Crystal; Space group; Case; Theory; Remark; Result
TaNb2C3 (10-10) surface; P-3m1; 8.2 Å film; GGA-PBE; -; calculated band gap 0.00 eV
CdHgZnTe3; P3m1; neutral Hg on the Zn site (Hg_Zn), 24-atom cell, from the pure elements; MACE-MPA-0 (machine-learned potential); -; formation energy 0.51 eV
Ti5Nb2N7; C2/m; neutral N vacancy (V_N) (site 4 of 4), 42-atom cell; GGA-PBE; -; density of states within about 0.4 eV of the Fermi level 0.434 states/eV per atom
SnPb3SSe2Te; Pmmm; -; GGA-PBEsol; doubtful: the cell and its end members may not have kept one structure; energy of mixing from Pb4SSe2Te and Sn4SSe2Te in the Pmmm structure -3.036 meV/atom